Computed values

MS-B86bl run on beta1-Cu3Al (space group Fm-3m, cubic), Ru incorporated on the Al sublattice (Ru_Al), 1 in every 8 substituted (remark: doubtful: it includes the strain energy of another functional's geometry) finished: substitutional energy = 2.1 eV
r2SCAN+D3(BJ)-ATM run on rock-salt GaN (space group Fm-3m), Sc substituting for Ga, 1 in 16 finished: substitutional energy = -3.8 eV
r²SCAN run on RuAl2 (space group I4/mmm, tetragonal), Pt incorporated on the Al sublattice (Pt_Al), 1 in every 18 substituted (remark: doubtful) finished: substitutional energy = 0.5 eV
GGA-PBEsol run on AuAg2 (space group Fddd, orthorhombic), Zn incorporated on the Ag sublattice (Zn_Ag) (next to 8 Ag and 4 Au), 1 in every 16 substituted finished: substitutional energy = -0.3 eV